First-principles data

r²SCAN+rVV10 predicts that hexagonal KPtSr₂YZn₃ (P-6m2) has a K0 of 22 GPa.
r²SCAN+rVV10 gives Hf19C16As4 (P-3m1) a volume of 13.6 Å³/atom.
DFT (r2SCAN) gives trigonal B₅Hf₂LiMg (P-3m1) a volume of 11.8 Å³/atom.
DFT (r2SCAN) predicts that H in an interstitial position (Hᵢ) in orthorhombic BeCo₃Si₂ (Cmmm) has a binding energy of an extra hydrogen atom to the host lattice of -1.40 eV, a volume change on inserting one H atom of 3.6 Å³ and a net spin moment change of the simulation cell after inserting one hydrogen atom of 0.80 μB.
r²SCAN+rVV10 gives CuNi3Te8 (P-3m1) a net magnetization of 0.00 μB per atom.
r²SCAN+rVV10 gives the (100) surface of SnGe3Se4 (Pm) (against: TiO2) (remark: from the mean of two unlike faces) a VBM depth below vacuum (semi-local functional) of 4.87 eV and an electron affinity χ from a semilocal functional of 3.90 eV.
hybrid DFT (HSE06) gives rhombohedral Bi₃O₆Y (R-3) a calculated energy band gap of 3.51 eV.
r²SCAN+U predicts that a neutral O vacancy in BaFeO3 (R3m) has a change in net spin moment caused by a single vacancy of 0.00 μB.